Computed values

GGA-PBE run on In2Co3Te2 (R-3m, No. 166), in the ferromagnetic phase finished: net magnetic moment = 0.3 μB per atom
GGA-PBEsol run on FeCo (Pm-3m, No. 221), under uniaxial strain of +3% in the [111] direction, other dimensions fixed finished: net magnetic moment = 2.2 μB per atom [measured: unstrained FeCo (Pm-3m): saturation moment per atom = 2.42 μB (ordered alloy)]
GGA-PBE run on olivine lithium manganese(II) phosphate, under biaxial strain of +2.4% in the (001) plane finished: net magnetic moment = 0.7 μB per atom
rev-vdW-DF2 run on chromium diselenide (CrSe2) (P-3m1, No. 164), under biaxial strain of -3% in the (0001) plane finished: net magnetic moment = 0.7 μB per atom
LDA run on MnCdSe2 (Pm, No. 6), under biaxial strain of +1% in the (100) plane finished: net magnetic moment = 0.0 μB per atom
GGA-PBEsol run on Cr3Fe3Sn2 (Amm2) finished: net magnetic moment = 0.9 μB per atom
WC run on cubic perovskite strontium chromite (Pm-3m, No. 221) finished: net magnetic moment = 0.0 μB per atom
GGA-PBE run on CoMo (R-3m, No. 166) finished: net magnetic moment = 0.0 μB per atom
revPBE run on hcp nickel (P63/mmc, No. 194), under biaxial strain of +1.5% in the (0001) plane finished: net magnetic moment = 0.7 μB per atom [measured: unstrained Ni (Fm-3m): saturation moment per atom = 0.62 μB (0 K)]
PBE+D3(BJ) run on ReWSSe3 (P3m1, No. 156), under 1 GPa finished: net magnetic moment = 0.0 μB per atom
PBE+D3(BJ) run on Mn4SeTe3 (P4mm, No. 99) (remark: not the ground state) finished: net magnetic moment = 0.8 μB per atom
PBE+U run on HgMnV3O10 (C2/m) finished: net magnetic moment = 0.2 μB per atom
rev-vdW-DF2 run on VBaO2S (Pmm2, No. 25), under uniaxial strain of +2.25% in the [010] direction, other dimensions fixed finished: net magnetic moment = 0.2 μB per atom
GGA-PBEsol run on NiPdCoFe3 (Amm2, No. 38), uniaxial strain ε = -0.75% along [001] finished: net magnetic moment = 1.7 μB per atom
WC run on B2 iron monoaluminide finished: net magnetic moment = 0.3 μB per atom
GGA-PBE run on Y3NiB5C2 (Cmcm) finished: net magnetic moment = 0.0 μB per atom
PBE+U run on Gd5Ga6Al9 (R-3m) finished: net magnetic moment = 0.4 μB per atom
GGA-PBE run on NbTiHf2O8 (P2/m, No. 10) finished: net magnetic moment = 0.0 μB per atom
GGA-PBEsol run on Fe2PtNi (Cmmm), -2% uniaxial strain along [001] finished: net magnetic moment = 1.6 μB per atom
GGA-PBE run on CrTi4N5 (R-3m, No. 166), under 12 GPa finished: net magnetic moment = 0.2 μB per atom
LDA run on Zn2VSc (P4/mmm, No. 123), opposite spins on successive (001) layers finished: net magnetic moment = 0.0 μB per atom
GGA-PBE run on Mn12Y2As7 (P-3, No. 147) finished: net magnetic moment = 1.4 μB per atom
AM05 run on Heusler MnCo2Si, [110], [001] shear strain component = +6.75% finished: net magnetic moment = 1.2 μB per atom [measured: unstrained MnCo2Si (L2_1, Fm-3m): saturation moment per atom = 1.24 μB]
PBE+D3(BJ) run on V2SSe3 (P3m1), +2% biaxial strain in the (0001) plane, other dimensions held finished: net magnetic moment = 0.3 μB per atom